DFT results

crystal, symmetry, case, method, remark, result
CsK2MnSe4, "I-42m, no. 121", parallel magnetic moments, B1WC, -, maximum site-projected spin moment 2.421 μ_B
Zn3CuO4, "P-43m, no. 215", -, PBEsol+SOC, -, maximum site-projected spin moment 0.540 μ_B; maximum absolute site-resolved orbital moment m_orb 0.140 μ_B
RbCrSe2, "R-3m, no. 166", up-up-down-down antiferromagnetic order, DFT-LDA, -, maximum site-projected spin moment 2.742 μ_B; energy relative to the ferromagnetically initialized state 49.37 meV per Cr atom
CoPt5Zn4, "P4/mmm, no. 123", -, r2SCAN+rVV10, -, maximum site-projected spin moment 2.231 μ_B
Zr2FeZn3, "P6_3/mmc, no. 194", -, optB86b-vdW, doubtful, maximum site-projected spin moment 1.401 μ_B
Cr2Te2BrI, Pmm2, spins ferromagnetic, HSE06 hybrid DFT, -, maximum site-projected spin moment 3.315 μ_B
CsOsF6, "R-3m, no. 166", +0.5% uniaxial deformation along [1-100], AM05, -, maximum site-projected spin moment 1.954 μ_B; elastic strain energy 0.017 meV per atom; uniaxial stress σ (positive in tension) 0.083 GPa
ScCr2AlO6, "R3, no. 146", "uniaxially strained by +1.6% along [0001], zero transverse strain", r2SCAN meta-GGA, -, maximum site-projected spin moment 2.606 μ_B; orbital moment m_orb of the most strongly magnetic element -0.022 μ_B; elastic strain energy 2.703 meV per atom; uniaxial stress σ (positive in tension) 5.453 GPa
BaCr2O5, Pmmn, -, DFT-LDA, -, maximum site-projected spin moment 1.712 μ_B
TiVPtS6, "Cm, no. 8", under biaxial strain of -3% in the (010) plane, DFT-LDA, -, maximum site-projected spin moment 0.817 μ_B; elastic strain energy 12.61 meV per atom; ⟨σ_∥⟩ (tension positive) -4.238 GPa
BaCoSe2O8, R-3, spins up-up-down, HSE06 hybrid DFT, -, maximum site-projected spin moment 2.729 μ_B; E − E(parallel-spin start) 1.398 meV per Co atom
Li3CeSb2, "P-3m1, no. 164", -, MGGAC, -, maximum site-projected spin moment 1.062 μ_B; median photon energy of the optical transitions 3.278 eV